First-principles data

Calculations on the reaction Si2H6(g) → SiH3* + SiH3* (dissociative adsorption) at the two atoms of one dimer (bare Si and bare Si) on otherwise hydrogen-covered Si0.5Ge0.5(001)-(2×1) surface, epitaxially strained to the Si lattice parameter (−2.0%) (2.36 nm² supercell) with r2SCAN+rVV10 (remark: one random arrangement of the alloy) yield a change in activation energy on including ZPE, with the adsorbed state as the initial state of -0.04 eV, a zero-point energy correction to the transition-state energy relative to the separated reactants of -0.01 eV, a zero-point energy correction to the adsorption energy before reaction of 0.03 eV and a zero-point vibrational contribution to the energy of reaction, with the separated reactants as the zero of energy and the product as the final state of 0.04 eV. With TASK on r2SCAN geometries, we obtain for ZnO (P63mc) with Ga on 1.39% of the Zn sites (5.9×10²⁰ cm⁻³) (periodic array of neutral dopants, at the undoped r2SCAN lattice, no spin-orbit coupling) (remark: the same calculation in HSE06 missed its lab check) a calculated doping-induced change in the separation of the host-like conduction and valence band edges of -0.048 eV. Calculations on Si on Sn's site in rutile SnO2 (P42/mnm) with r2SCAN with HSE06 band edges + a polaron self-interaction correction yield an E_ZPL (electron capture, initial charge +1) of 2.13 eV, a structural relaxation energy after a defect of charge +1 captures an electron of 1.00 eV, an average phonon energy ⟨ħω⟩ for electron trapping at a defect of charge +1 of 60 meV, a lower-bound Huang-Rhys factor for capture of an electron by the defect with charge +1 of 16.6, a classical barrier for electron capture by multiphonon emission at a center of charge +1 of 0.32 eV and a photoluminescence linewidth at room temperature for recombination of a conduction-band electron with the defect in charge state +1 of 0.64 eV. With r2SCAN + Boltzmann transport with a constant mean free path, we obtain for NiAs-type NiBi (P63/mmc) (r2SCAN structure) (remark: this method missed its lab check) an ordinary low-field Hall coefficient RH for B ∥ a at 295 K (negative for electrons) of -0.589 ×10⁻¹⁰ m³/C, a RH (ordinary, B → 0, B ∥ c, T = 295 K, negative if electron-like) of -1.35 ×10⁻¹⁰ m³/C and an ordinary Hall coefficient R0 in the weak-field limit at 295 K, averaged over directions (negative for electron-like carriers) of -0.842 ×10⁻¹⁰ m³/C. Calculations on a Hf atom (in C11H24HfN3; bonded to 3 N and 5 C, and to 2 O of the surface) of reacted HfCp(NMe2)3 (split into C9H17HfN2 (on O) and C2H7N (with H from the slab, with no bond to the surface)) on amorphous HfO2 surface at a coverage of 6.7 OH per nm² (0.84 nm⁻² coverage) with HSE06 ΔSCF on r2SCAN+rVV10 geometries (remark: its lab check passed, but had no case like this; one small patch, and a learned potential made the glass; other products may be lower; less sure for a transition metal in a compound) yield a Hf 4f7/2 binding energy shift relative to the substrate peak of -0.57 eV. Calculations on O2 adsorbed on hydroxylated wurtzite ZnO(0001), with 5.6 bridging OH per nm² (coverage 0.92 per nm², intact) with r2SCAN+rVV10 (remark: the slab has an unscreened polarization field) yield a shortest nonbonded O···Zn distance between adsorbate O and surface Zn of 2.75 angstrom and a largest change in O–O bond distance upon adsorption of 0.006 angstrom. Calculations on the reaction Hf(OtBu)4 → Hf(OtBu)3* + OtBu* (Hf(OtBu)4 = tetrakis(tert-butoxo)hafnium) at a full inhibitor layer of aniline (bound by aniline → C6H6N* + ½ H2; 5.4 per nm²), less one molecule per cell, on clean (111) surface of copper (surface cell area 1.48 nm²) with optB88-vdW//r2SCAN+rVV10 (remark: not checked against measurements; a surface atom is drawn up, over an unknown barrier; from a constrained structure, not a true saddle; the inhibitors move aside, over an unknown barrier) yield an ETS relative to the separated reactants of 2.94 eV, an activation barrier from the adsorbed state of 4.11 eV and a shift of the transition-state energy by the inhibitor, inhibited less uninhibited surface, each at its best site of 3.70 eV. Calculations on wurtzite-type Ga0.75Sc0.25N with lanthanum substituted on 2.08% of the cation sites (zero pressure, one Ga35Sc12LaN48 SQS) with r2SCAN+rVV10 (remark: this method missed its lab check) yield an ordinary component of the high-frequency dielectric tensor, E ⊥ c of 5.79 and an ε∞,∥ of 5.91. With r2SCAN on r2SCAN+rVV10 geometries, we obtain for a C atom (in C3H9Si; bonded to 3 H and Si; one of 3 alike) of the adsorbed product of the step N-H* + SiMe3(NMe2) → N-SiMe3* + HNMe2 on TiN(111) with NH adsorbed at 100% of the lattice positions that the next N atoms would occupy (1.08 nm⁻² coverage) (remark: an idealized termination; the product may have lower forms; the hole is probably overscreened in this small cell) a Bader charge on core-ionised C, counting the hole's positive charge of -1.41 e and a change in adsorbate Bader electron population from the ground state to the core-hole state (overestimates electron transfer) of 0.39. Calculations on an O atom (bonded to 1 In, 2 Ga and 1 Zn; 2.66 Å from the defect) at an O vacancy (charge 0; the missing O was bonded to 1 In, 1 Ga and 1 Zn; nearest metals In at 1.7 Å, Zn at 2.0 Å, Ga at 2.1 Å, Zn at 2.8 Å and Ga at 3.1 Å) in amorphous InGaZnO4 (cooled at 3 K/ps) with r2SCAN (remark: not checked against measurements; a learned potential made the glass; it may ionize in a larger cell; with the core hole its sign may differ) yield a ΔEB(O 1s, initial state) with respect to the pristine-film O average of 0.65 eV and an initial-state O 1s core-level binding energy shift relative to the same atom in the defect-free structure of 0.36 eV. With B3LYP-D4/C-PCM, we obtain for the second intermediate in the aqueous oxidation of the Si-Ge bond of Si(GeH3)(OH)2-GeH3 (a cluster model of SiGe) by H2O2 with F⁻ (3 further explicit waters, etchant at 1 mol/L, its parts already together, multistep oxidation; at this point: with the bond broken and a new group on the center) a d(Si–Ge) for the bond to the leaving group of 4.249 angstrom, a Si–F distance to the incoming group of 1.627 angstrom and a bond angle between the newly attached and departing groups of 108 deg. Calculations on Re on Si's site in β-Si3N4 (P63/m) (net spin 1 μB at charge 0 and 0 μB at charge -1) with HSE06 yield a mass-weighted displacement ΔQ between charge states 0 and -1 of 1.66 amu^½ Å and a max. atomic displacement, 0/-1 of 0.10 angstrom. Calculations on a random zinc-blende ZnSe0.5Te0.5 alloy with r2SCAN yield a cell parameter a of 5.893 angstrom, an average Se-Zn nearest-neighbor distance of 2.483 angstrom and an average Te-Zn nearest-neighbor distance of 2.625 angstrom. With PBEsol, we obtain for (In, Nb)-codoped t-HfO2 (P42/nmc) with dopants on 6.25% and 6.25% of cation sites, respectively (zero pressure, one Hf28In2Nb2O64 SQS) (remark: the same calculation in r2SCAN+rVV10 missed its lab check; the tetragonal cell is distorted, and is tetragonal only on average) an energy relative to the polar o-phase (Pca2_1) of 59.5 meV per formula unit. With r2SCAN+rVV10, we obtain for (Gd, Ta)-codoped t-Hf0.5Zr0.5O2 (P42/nmc) with dopants on 12.5% and 12.5% of cation sites, respectively (zero pressure, one Hf12Zr12Gd4Ta4O64 SQS) (remark: the tetragonal cell is distorted, and is tetragonal only on average) a theoretical density of 8.576 g cm⁻³ and an effective polar vibrational mode frequency of 223 cm-1. Calculations on an O vacancy near the interface of amorphous Al2O3 on amorphous InGaZnO4 (1.5 Å into the amorphous InGaZnO4 from interface 1) with TASK (remark: one site in one model; a metastable level in HSE06; the glass itself may hold the carrier; the carrier is trapped on other atoms nearby; the same calculation in HSE06 missed its lab check) yield a +1/0 CTL referenced to the VBM of amorphous InGaZnO4 of 1.93 eV.